Simulation summary

With DFT (r2SCAN), we obtain for TiMo2SiC4 (P3m1) a lattice constant a of 3.310 Å and a lattice constant c of 10.36 Å.